the gas-phase reaction SiH3Me → SiH3 + Me was studied in ωB97M(2)//PBE0-D3(BJ), where its bond dissociation enthalpy (BDE) at 298 K equals 376.8 kJ/mol. Within r2SCAN+rVV10, a free-standing (110) film of 4 cation layers cut from rutile (P42/mnm) GeO2 (2×1 cell, with 2 × (O replaced by 2 F) on each face per 36 Å² cell) (remark: not checked against measurements; the k-mesh can miss a band edge) is found to have an energy from the valence band maximum to the vacuum level (average of both surfaces) of 9.75 eV, an EA (average of both surfaces) of 7.06 eV and a computed band gap Eg (counting any surface states) of 2.7 eV. Within r2SCAN ΔSCF on r2SCAN+rVV10 geometries, a C atom (bonded to 2 O and C) of intact adsorbed acetic acid on OH-terminated m-HfO2(-111) (terminal OH: 2.3 nm⁻², bridging OH: 2.3 nm⁻²) (surface coverage 0.76 nm⁻²) (remark: not checked against measurements; at best metastable, as a reacted form is lower) is found to have a C 1s BE shift due to initial-state effects (ref. C bound to 2 O and C in AcOH vapour) of 0.86 eV. the electron-attachment-induced cleavage of vapor-phase IrO2 into neutral IrO and the atomic oxygen anion was studied in r2SCAN-D4//ωB97X-D3(BJ) (remark: not checked against measurements; includes a large, rough spin-orbit shift; a ground state's spin is unsure), where its thermochemical reaction threshold ΔE(0 K) equals 4.29 eV. An O atom (in C5H9O2; bonded to C, and to Si of the surface; accepting an H bond from O) of reacted acetylacetone (enol) (turned into C5H9O2 (with H from the slab, on Si)) on Si(100)-(2×1), with one H on each dimer atom (coverage 0.85 per nm²) was studied in r2SCAN+rVV10 (remark: other products may be lower), where its bonded O–C distance equals 1.46 Å, its bond length between adsorbate O and surface Si equals 1.66 Å, its H···A contact length of the accepted hydrogen bond (D = O) equals 1.82 Å and its vertical position with respect to the top non-H surface atom prior to adsorption equals 1.6 Å. oxygen atom at a regular site near the amorphous SiO2/amorphous InGaZnO4 interface, structural model 2 (3.4 Å into the amorphous InGaZnO4 from interface 2, total charge +1, reaction: O-H → H on another O, sought towards the channel's middle) was studied in HSE06 + transition-state theory with a kT/h prefactor (remark: one path at one site in one model; an end point may not be fully relaxed; the products have a lower arrangement; not checked against measurements), where its log10 kr (s⁻¹, ZPE-corrected, T = 125 °C) equals 1.7 and its log10 kr (s⁻¹, ZPE-corrected, T = 400 °C) equals 6.5. The reaction MoCl5 → MoCl4* + Cl* at a full inhibitor layer of trimethoxy(propyl)silane (bound by Si(nPr)(OMe)3 → SiC5H13O2* + CH2O* + ½ H2; 2.0 per nm²) on clean (110) surface of tungsten (A = 1.48 nm² per cell) was studied in r2SCAN+rVV10 (remark: not checked against measurements; the reference layer relaxed to a lower form), where its reaction energy from the separated reactants to the adsorbed products equals -2.20 eV. the gas-phase reaction AsCl → As + Cl was studied in a collision-limit estimate on PBE0-D3(BJ) (remark: not checked against measurements), where its upper bound on log10(k∞/s⁻¹) at 200 °C equals -20.1, its upper bound on log10(k∞/s⁻¹) at 300 °C equals -14.1 and its upper bound on log10(k∞/s⁻¹) at 400 °C equals -9.8. Within RPBE, epitaxial Ti strained to the in-plane lattice of Rh(111) (remark: the same calculation in r2SCAN+rVV10 missed its lab check on wetting) is found to have a formation energy per atom of monolayer 1 relative to the unstrained bulk metal (negative = wetting) of -0.27 eV, a ΔEf (ML 2) per atom vs. unstrained bulk metal of 0.10 eV, a ΔEf (ML 3) per atom vs. unstrained bulk metal of 0.20 eV, a surface energy change Δγ at 1 ML, with the film metal referenced to its bulk of -0.67 J/m^2, a cohesive energy per atom of the first monolayer on the substrate, including film–substrate bonding, vs. free atoms (positive = bound) of 5.08 eV and an E_buried − E_overlayer per film atom, for the first monolayer under the top substrate layer of -1.04 eV. interstitial Cl in amorphous In-Ga-Zn oxide (In:Ga:Zn = 1:2:1) (at a site where it rests at charge -1 as a chloride ion, with Cl bonded to Ga at 2.32 Å, Zn at 2.70 Å, Zn at 2.79 Å, Fermi level at the conduction band minimum, against ½Cl2) was studied in DFT-HSE06 (remark: a learned potential made the glass; not checked against measurements; one site in one model), where its energy required to form the defect in charge state -1 equals -0.60 eV. Within ωB97M-V//ωB97X-D3(BJ), the MoO2(NH2)⁻ + Cl dissociation channel of electron attachment to an isolated MoO2Cl(NH2) molecule (remark: not checked against measurements) is found to have a thermochemical reaction threshold ΔE(0 K) of 2.49 eV. the dissociation of WH2F2 into WH2F and F in the gas phase was studied in r2SCAN-D4//ωB97X-D3(BJ) (remark: not checked against measurements; a ground state's spin is unsure), where its bond dissociation energy at 0 K equals 5.88 eV.